{"compound": "trigonal barium indium germanide BaInGe", "space_group": "P3m1", "method": "r²SCAN", "spectral reflectance R(λ) at 450 nm [%]": 42, "spectral reflectance R(λ) at 550 nm [%]": 39, "spectral reflectance R(λ) at 633 nm [%]": 45, "spectral reflectance R(λ) at 650 nm [%]": 45}
{"compound": "monoclinic silicon monoselenide", "space_group": "C2", "method": "r2SCAN+rVV10", "spectral reflectance R(λ) at 450 nm [%]": 23, "spectral reflectance R(λ) at 550 nm [%]": 23, "spectral reflectance R(λ) at 633 nm [%]": 22, "spectral reflectance R(λ) at 650 nm [%]": 22}
{"compound": "orthorhombic calcium copper silicide CaCu2Si", "space_group": "Cmcm", "method": "r²SCAN", "spectral reflectance R(λ) at 450 nm [%]": 43, "spectral reflectance R(λ) at 550 nm [%]": 38, "spectral reflectance R(λ) at 633 nm [%]": 43, "spectral reflectance R(λ) at 650 nm [%]": 44}
{"compound": "tetragonal intermetallic RhPd2Ga3", "space_group": "P4/mmm", "method": "r²SCAN", "spectral reflectance R(λ) at 450 nm [%]": 40, "spectral reflectance R(λ) at 550 nm [%]": 48, "spectral reflectance R(λ) at 633 nm [%]": 58, "spectral reflectance R(λ) at 650 nm [%]": 59}
{"compound": "hexagonal intermetallic La4Au9Al13", "space_group": "P-6m2", "method": "r²SCAN", "spectral reflectance R(λ) at 450 nm [%]": 51, "spectral reflectance R(λ) at 550 nm [%]": 51, "spectral reflectance R(λ) at 633 nm [%]": 52, "spectral reflectance R(λ) at 650 nm [%]": 53}
{"compound": "tetragonal intermetallic Sr2Pd3Ga4Sn", "space_group": "P-4m2", "method": "r²SCAN", "spectral reflectance R(λ) at 450 nm [%]": 51, "spectral reflectance R(λ) at 550 nm [%]": 62, "spectral reflectance R(λ) at 633 nm [%]": 61, "spectral reflectance R(λ) at 650 nm [%]": 62}
{"compound": "orthorhombic yttrium cobalt carbide YCoC2", "space_group": "Amm2", "method": "r²SCAN", "spectral reflectance R(λ) at 450 nm [%]": 40, "spectral reflectance R(λ) at 550 nm [%]": 34, "spectral reflectance R(λ) at 633 nm [%]": 36, "spectral reflectance R(λ) at 650 nm [%]": 37}
{"compound": "tetragonal barium palladium tin silicide BaPdSn2Si", "space_group": "I4mm", "method": "r²SCAN", "spectral reflectance R(λ) at 450 nm [%]": 56, "spectral reflectance R(λ) at 550 nm [%]": 55, "spectral reflectance R(λ) at 633 nm [%]": 51, "spectral reflectance R(λ) at 650 nm [%]": 51}